Calculated properties

crystal  space group  system  functional  remark  result
amorphous Si$_3$N$_4$ film surface with NH$_2$ and NH site densities of 4.3 and 4.3 nm⁻², respectively  -  reaction [C4H11O3Si]* + Ru(tmm)(CO)3 → [C4H11O3Si]Ru(tmm)(CO)2* + CO (Ru(tmm)(CO)3 = tricarbonyl(trimethylenemethane)ruthenium) at a full inhibitor layer of butyltrihydroxysilane (bound by Si(nBu)(OH)3 + NH2* → SiC4H11O3* + NH3; 3.4 per nm²), less one molecule per cell,, supercell area of 1.16 nm²  rev-vdW-DF2//r2SCAN+rVV10  not checked against measurements; its edge-sharing tetrahedra may be unusually reactive; one patch of a glass that a learned potential made; the reference layer relaxed to a lower form; the slab has a lower form  apparent barrier (transition state vs. separated reactants) 1.23 eV; activation energy from the adsorbed state 1.86 eV; reaction energy before product desorption, relative to the separated reactants 0.95 eV; overall reaction energy, separated reactants to separated products 0.97 eV
a-SiO$_2$ slab with 4.1 surface OH per nm²  -  reaction O-H* + MoF6 → O-MoF5* + HF at a full inhibitor layer of (dimethylamino)trimethylsilane (bound by SiMe3(NMe2) + H* → SiC3H9* + C2H7N; 2.8 per nm²), supercell area of 1.45 nm²  r2SCAN+rVV10  not checked against measurements; one patch of a glass that a learned potential made; the slab has a lower form  apparent barrier (transition state vs. separated reactants) 1.42 eV; activation energy from the adsorbed state 1.78 eV; reaction energy before product desorption, relative to the separated reactants 0.43 eV; overall reaction energy, separated reactants to separated products 0.80 eV
PtSi  Pnma  randomly placed interstitial O atoms, 6.0 per 100 lattice sites, atoms at rest, averaged over directions  r2SCAN + Kubo-Greenwood on PBEsol geometries  not checked against measurements; the perfect host distorts too; part may come from the host's own distortion; many defects may have changed form on relaxing  residual resistivity ρ$_0$ 178 micro-ohm cm; concentration-normalised residual resistivity of the defects 30 μΩ cm per % of sites
monoclinic zirconium oxide  P2$_1$/c  N in an interstitial position, charge +2, spin 1/2, about C1 symmetry, nucleus: N with 2 O at 1.35 to 1.36 Å and 3 Zr at 2.41 to 2.93 Å, part of the defect and with the most spin  DD-PBE0 on HSE06 geometries  -  isotropic hyperfine parameter A$_{iso}$ of ¹⁴N 41.1 MHz; dipolar hyperfine coupling T of ¹⁴N (A∥ = A$_{iso}$ + 2T) 41.7 MHz; ¹⁴N quadrupole coupling constant e²qQ/h 5.11 MHz; Voronoi spin population of the atom 0.660 electrons
added hydrogen atom in amorphous Ni$_{50}$Zr$_{50}$  -  average over simulation cells, zero-point energy not included  r2SCAN meta-GGA  this method missed its lab check on diffusion barriers; the glass itself settled at a site, which makes this unsure; a learned potential made the glass  absorption energy per atom at the most stable site relative to H$_2$ gas -0.89 eV
an isolated pair of neutral Al and Ni atoms  -  lowest electronic state found, classical scattering by the repulsive part of the potential, by centre-of-mass energy  scalar-relativistic MP2  not checked against measurements; less sure, as one determinant describes the pair poorly; far from CCSD(T), as second order isn't enough  cross section for momentum transfer at an energy of 100 eV 2.79 Å²; cross section for momentum transfer at an energy of 300 eV 1.70 Å²; cross section for momentum transfer at an energy of 1000 eV 0.826 Å²; cross section for momentum transfer at an energy of 3000 eV 0.380 Å²
BH$_3$* dissociation to BH$_2$* + H* on Cl/Rh(111) with 4.0 Cl atoms/nm²  -  A = 1.01 nm²  harmonic transition-state theory on r2SCAN+rVV10//rev-vdW-DF2  the same calculation in rev-vdW-DF2 missed its lab check on clean surfaces' barriers; any barrier to entering the layer is left out; the slab's lower magnetic state isn't used  log10 of the reactive sticking probability at 300 °C, assuming no blocking by the layer 0.0
one absorbed water molecule (undissociated or split into a hydroxyl pair) in an amorphous oxide with cation ratio In:Ga:Zn = 1:3:6  -  at a site beside a void where it rests at charge 0 as two hydroxyls, with O bonded to Ga at 1.94 Å, Zn at 1.97 Å, Zn at 2.25 Å, and O bonded to Zn at 1.95 Å, Zn at 1.97 Å  HSE06 hybrid DFT  a learned potential made the glass; not checked against measurements, and a related check on crystals missed; one site in one model  energy difference ΔE (two hydroxyls minus intact molecule) 0.01 eV
GeSi3  P-4m2  Cu on Si's site, an ordered alloy, on the 2g site with 2 Si + 2 Ge neighbours at a mean 2.38 Å  DD-RSH-CAM  may be too deep; less sure for a partly filled d or f shell; a charge may not be stable; this method missed its lab check  (−/2−) thermodynamic transition level above the valence band edge 0.84 eV; (−/2−) thermodynamic transition level below the conduction band edge 0.05 eV
the reaction MoO2I2(g) + 3 CH3CH2OH(g) → Mo(s) + 3 CH3CHO(g) + 2 H2O(g) + 2 HI(g)  -  -  ωB97M-V with measured sublimation enthalpies  this method missed its lab check  enthalpy of reaction at 298 K 1.02 eV
reaction Al(N(CH3)2)2(EtCp)* → Al(N(CH3)2)(EtCp)* + N(CH3)2* on Al-terminated RuAl(100)  -  -  RPBE//rev-vdW-DF2  -  activation barrier relative to the adsorbed reactant 0.68 eV; transition-state energy referenced to the vapor-phase reactant -0.28 eV
amorphous Ga-Zn-O with Ga:Zn = 5:1  -  Ga atom (bonded to 4 O at 1.77 to 1.88 Å) (the lower in coupling of 2 such), quenched structure 2, no defects  LAK on r2SCAN geometries  such values missed their lab check; a learned potential made the glass; the sign means little, as η is near 1  ⁷¹Ga quadrupole coupling C_Q (eQV_zz/h) -24.7 MHz
gas-phase dissociative electron attachment e⁻ + GaMe2(SMe) → GaMe2 + SMe⁻  -  -  ωB97M-V//ωB97X-D3(BJ)  not checked against measurements  thermochemical onset at 0 K 1.76 eV
native molybdenum oxide, modeled as amorphous MoO$_3$ with 4.1 OH groups per nm², compared with amorphous SiO$_2$ with 4.1 OH groups per nm²  -  initial uptake of MoCl5 after the inhibitor 3-hexyne (100 Pa; a full layer wherever it stays), precursor gas at 10 Pa  transition-state theory on rev-vdW-DF2//r2SCAN+rVV10 (no better than guessing on published processes)  this method missed its lab check on sticking probabilities; first steps on ideal surfaces, not a film's selectivity; one patch of a glass that a learned potential made; the limits are for a further step that takes 1 s or no time; the slab has a lower form; this approach missed its lab check on selectivity; uptake on SiO2 may be too low; uptake on oxidised Mo is rough  lower limit of log10 of the uptake rate on oxidized Mo over that on SiO$_2$ at 250 °C -1.5; lower limit of log10 of the uptake rate on oxidized Mo over that on SiO$_2$ at 400 °C -1.1; lower limit of log10 of the uptake rate on oxidized Mo over that on SiO$_2$ at 550 °C -0.9; upper bound on log10(r$_{ox}$-Mo/r_SiO$_2$) at 250 °C 1.9; upper bound on log10(r$_{ox}$-Mo/r_SiO$_2$) at 400 °C 2.2; upper bound on log10(r$_{ox}$-Mo/r_SiO$_2$) at 550 °C 2.0
H$_2$S on the 2×1 reconstructed Si(100) surface terminated by one F per dimer atom  -  molecular adsorption, coverage 0.85 nm⁻²  r2SCAN+rVV10  -  surface preparation energy (distortion to the adsorption geometry) 0.06 eV; energy cost of distorting the adsorbate from its free geometry to its adsorbed geometry 0.00 eV; interaction term of the adsorption energy, with adsorbate and surface in their deformed geometries -0.39 eV; non-local van der Waals contribution to the adsorption energy -0.14 eV; zero-point energy change upon adsorption (ΔZPE) 0.06 eV; highest harmonic vibrational frequency of the adsorbate 2715 cm⁻¹
an isolated pair of neutral Be and Bi atoms  -  lowest electronic state found, relative to the separate atoms  scalar-relativistic ωB97M-V  not checked against measurements  interaction energy ΔE$_{int}$ at 0.15 Å 9531.4 eV; interaction energy ΔE$_{int}$ at 0.2 Å 5326.8 eV; interaction energy ΔE$_{int}$ at 0.25 Å 3323.2 eV; interaction energy ΔE$_{int}$ at 0.3 Å 2206.1 eV; interaction energy ΔE$_{int}$ at 0.35 Å 1513.7 eV; interaction energy ΔE$_{int}$ at 0.4 Å 1070.3 eV